Calculated properties

[optB88-vdW//rev-vdW-DF2] CH3O adsorbed on Ni-terminated δ-Ni2Si(100) (axes b < a < c) (remark: the same calculation in rev-vdW-DF2 missed its lab check): ΔE_form with CH4, H2O and H2 gases as the energy reference = 0.23 eV
[DFT-HSE06] substitutional Cl on the O site in amorphous In-Ga-O (In:Ga = 3:1), at an O site with original bond lengths of 1.84 and 1.88 Å (Ga–O) and 2.18 Å (In–O), EF at the CBM, relative to ½Cl2 and ½O2 (remark: a learned potential made the glass; not checked against measurements; one site in one model; the ion has left its site, so it's more like an interstitial near a neutral vacancy): ΔEf (charge -1) = 3.73 eV
[HISS] interstitial O in amorphous In-Zn oxide (In:Zn = 5:1), at a site where it rests at charge 0 as a peroxide ion, with O bonded to In at 2.12 Å, In at 2.19 Å, and O bonded to In at 2.18 Å, In at 2.42 Å, Fermi level at the conduction band minimum, against ½O2 (remark: a learned potential made the glass; not checked against measurements, and a related check on crystals missed; a single hole may be bound too weakly; one site in one model): ΔEf (charge -1) = 0.72 eV
[DFT-r2SCAN] Al3 Sc1 [Pm-3m], neutral Al monovacancy (remark: not checked against measurements): formation energy relative to bulk Al = 1.51 eV